r2SCAN predicts that an O atom (neighbours In at 2.08 Å (which has 6 O), In at 2.08 Å (6 O), In at 2.15 Å (6 O); 3.44 Å from the defect) at an O vacancy holding one H (charge +1; as H on metal; the missing O was bonded to 3 In; nearest metals In at 2.0 Å, In at 2.3 Å, In at 3.4 Å, In at 3.6 Å and In at 3.8 Å) in a-In-Zn-O (cation ratio In:Zn = 2:1) (remark: such values missed their lab check; a learned potential made the glass) has a quadrupole coupling C_Q of ¹⁷O of 4.40 MHz and a field-gradient asymmetry η of 0.66. LAK on r2SCAN geometries predicts that an O atom (bonded to 3 Ga; 2.87 Å from the defect) at interstitial H (charge -1; as H on metal; nearest metals Ga at 1.6 Å, Ga at 2.3 Å, Ga at 2.4 Å, Ga at 2.9 Å and In at 3.2 Å) in a-In-Ga-O (cation ratio In:Ga = 1:5) (remark: such values missed their lab check; a learned potential made the glass; usually not the lowest form at this charge) has a quadrupole coupling C_Q of ¹⁷O of 5.95 MHz. HSE06 on r2SCAN geometries gives an O atom (bonded to 1 In, 2 Ga and 1 Zn; 2.58 Å from the defect) at an O vacancy (charge 0; the missing O was bonded to 1 Ga and 3 Zn; nearest metals Zn at 1.7 Å, Zn at 1.7 Å, Zn at 1.9 Å, Ga at 2.1 Å and Ga at 3.3 Å) in amorphous In-Ga-Zn oxide (In:Ga:Zn = 1:3:6) (remark: such values missed their lab check; a learned potential made the glass) a quadrupole coupling C_Q of ¹⁷O of 4.83 MHz. HSE06 on r2SCAN geometries gives an O atom (bonded to 4 In; 3.99 Å from the defect) (the lower in coupling of 2 such) at interstitial H (charge -1; as a hydroxyl; nearest metals In at 2.4 Å, In at 2.5 Å, In at 2.7 Å, In at 2.9 Å and In at 2.9 Å) in a-In₂O₃ (remark: such values missed their lab check; a learned potential made the glass; it may ionize in a larger cell; metals trap two of the electrons, and in HSE06 such forms are almost never as stable as charge +1; includes a lasting rearrangement of the glass) a quadrupole coupling C_Q of ¹⁷O of 2.30 MHz.